We ran r2SCAN meta-GGA on Bi₃Cl₄NdO₄ (space group Pmm2) (remark: 4f moments left out) and found that its net magnetization is 0.00 μB per atom.
When CaMnNaO₄ (space group Cmcm) is calculated with r2SCAN+U, the net magnetization is 0.00 μB per atom.
When Sc2Si2O7 (space group P21/c) is calculated with r2SCAN+rVV10, the net magnetization is 0.00 μB per atom.
We ran r2SCAN meta-GGA on Y10Sn3Sb3 (space group P-62m) (remark: the magnetic order is undecided) and found that its net magnetization is 0.00 μB per atom.
When CrNbO₁₄P₄ (space group P1) is calculated with r2SCAN+U (remark: the magnetic order is undecided), the net magnetization is 0.15 μB per atom.
When ordered Ta₀.₅Nb₁.₅InC (space group P3m1) is calculated with r2SCAN meta-GGA, the net magnetization is 0.00 μB per atom.
When GeY₂ (space group P-62m) is calculated with DFT (PBEsol) (remark: the magnetic order is undecided), the net magnetization is 0.00 μB per atom.
We ran DFT-LDA on LaZn9Al2 (space group I41/amd) and found that its net magnetization is 0.00 μB per atom.
We ran r2SCAN meta-GGA on L12 Pt₃Y (space group Pm-3m) and found that its net magnetization is 0.00 μB per atom.
We ran r2SCAN meta-GGA on MgNa₃Tl₄ (space group I4/mmm) and found that its net magnetization is 0.00 μB per atom.
When BiRhSe (space group P2₁3) is calculated with r2SCAN meta-GGA, the net magnetization is 0.00 μB per atom.
When Li₂O₁₁V₄ (space group C2) is calculated with r2SCAN+D4, the net magnetization is 0.00 μB per atom.